Calculated properties

Task: estimate the HSE06 on r2SCAN geometries result for an O atom (neighbours Ga at 1.79 Å (which has 3 O), Zn at 1.87 Å (3 O), In at 2.18 Å (5 O); 3.29 Å from the defect) at an O vacancy (charge +1; the missing O was bonded to 2 In and 1 Ga; nearest metals In at 1.6 Å, Ga at 1.9 Å, Zn at 2.5 Å, In at 2.8 Å and Ga at 3.0 Å) in amorphous InGaZnO4 of low density (4.75 g/cm³) (remark: not checked against measurements; a learned potential made the glass; this form is never the stable one in HSE06).
Answer: ¹⁷O isotropic hfcc -22.3 MHz, principal value of A(¹⁷O) with the smallest magnitude -11.5 MHz, intermediate-magnitude principal value of the ¹⁷O hyperfine tensor -12.0 MHz and ¹⁷O hyperfine principal value (largest in magnitude) -43.3 MHz

Q: What does r2SCAN+rVV10 give for O-doped wurtzite GaN with O on 12.5% of anion sites and charge-compensating vacancies on 4.17% of cation sites (σ = 0, Ga$_{46}$N$_{42}$O$_6$ supercell) (remark: the same calculation in HSE06 missed its lab check)?
A: The computed energy band gap (counting any defect levels) is 1.7 eV.

Task: estimate the LAK + Boltzmann transport with a constant mean free path result for In$_4$PdCa (Cmcm) (r2SCAN-relaxed structure, a < c < b) (remark: the same calculation in r2SCAN missed its lab check).
Answer: apparent charge-carrier density from the modulus of the mean Hall constant at 295 K 2.71 ×10²² cm⁻³ and Hall-effect mobility at 295 K per nm of carrier mean free path 1.41 cm² V⁻¹ s⁻¹

Task: estimate the scalar-relativistic PBE0 result for a single gas-phase pair of neutral B and O atoms (head-on impact, CM-frame energies, lowest electronic state obtained) (remark: not checked against measurements).
Answer: closest-approach distance at 1000 eV 0.1994 angstrom and closest-approach distance at 3000 eV 0.1053 angstrom